Computed values

formula & system & functional & remark & result \\
\hline
a-HfO$_2$ with a surface OH coverage of 6.7 per nm² & reaction C2H6ClOSi* + H* → C2H7ClOSi at a full inhibitor layer of dichlorodimethylsilane (bound by SiMe2Cl2 + H* → SiC2H6Cl* + HCl; 3.3 per nm²), 1.19 nm² of surface per supercell & transition-state theory on rev-vdW-DF2//r2SCAN+rVV10 & r2SCAN+rVV10 missed its lab check on layers' densities and losses; one patch of a glass that a learned potential made; the saddle may be that of another motion & Arrhenius activation energy of the forward reaction (250 °C) 0.61 eV; log10 of the rate constant of the forward reaction in s⁻¹ (250 °C) 8.0; log10 of the reverse rate constant in s⁻¹ (250 °C) 11.4 \\
clean Mo(110) & reaction C5H15N2Si* → CH3* + C4H12N2Si* at a full inhibitor layer of tris(dimethylamino)(methyl)silane (bound by SiMe(NMe2)3 → SiC5H15N2* + C2H6N*; 1.3 per nm²), 1.54 nm² of surface per supercell & transition-state theory on r2SCAN+rVV10 & this method missed its lab check on layers' densities and losses; a higher saddle may lie on the way; with estimated vibrations & Arrhenius activation energy of the forward reaction (250 °C) 0.80 eV; log10 of the prefactor of the forward reaction in s⁻¹ (250 °C) 12.6; log10 of the rate constant of the forward reaction in s⁻¹ (250 °C) 4.9; log10 of the forward rate per site in s⁻¹, ignoring the reverse reaction (250 °C) 4.9 \\
model native oxide of W: a-WO$_3$, 4.1 OH nm⁻² & reaction C4H10O3P* + H* → BuPO3H2 at a full inhibitor layer of butylphosphonic acid (bound by BuPO3H2 + OH* → PC4H10O3* + H2O; 1.4 per nm²), 1.46 nm² of surface per supercell & transition-state theory on optB88-vdW//r2SCAN+rVV10 & r2SCAN+rVV10 missed its lab check on layers' densities and losses; one patch of a glass that a learned potential made; the reference surface relaxed to a lower form & Arrhenius activation energy of the forward reaction (250 °C) 0.08 eV; log10 of the rate constant of the forward reaction in s⁻¹ (250 °C) 12.1; Arrhenius activation energy of desorption of the gaseous product (250 °C) 2.49 eV; log10 of the rate constant of desorption of the gaseous product in s⁻¹ (250 °C) -2.8 \\
clean Cu(111) & reaction SiC4H11* → C4H9* + SiH* + H* at a full inhibitor layer of butylsilane (bound by SiH3(nBu) → SiC4H11* + ½ H2; 6.1 per nm²), 1.48 nm² of surface per supercell & transition-state theory on optB88-vdW//r2SCAN+rVV10 & r2SCAN+rVV10 missed its lab check on layers' densities and losses; a higher saddle may lie on the way; a surface atom is also pulled from its site; with estimated vibrations & Arrhenius activation energy of the forward reaction (250 °C) 2.05 eV; log10 of the rate constant of the forward reaction in s⁻¹ (250 °C) -6.8; log10 of the forward rate per site in s⁻¹, ignoring the reverse reaction (250 °C) -6.8 \\
bare Ru(0001) & reaction C12H28NSi* → CH2* + C11H26NSi* at a full inhibitor layer of (dimethylamino)dimethyl(octyl)silane (bound by SiMe2(nOct)(NMe2) → SiC12H28N* + ½ H2; 1.9 per nm²), 1.57 nm² cell & transition-state theory on r2SCAN+rVV10 & this method missed its lab check on layers' densities and losses; some of the layer's molecules broke further as it was packed; the reference surface relaxed to a lower form; with estimated vibrations & Arrhenius activation energy of the forward reaction (250 °C) 0.29 eV; log10 of the prefactor of the forward reaction in s⁻¹ (250 °C) 13.1; log10 of the rate constant of the forward reaction in s⁻¹ (250 °C) 10.3; log10 of the forward rate per site in s⁻¹, ignoring the reverse reaction (250 °C) 10.3 \\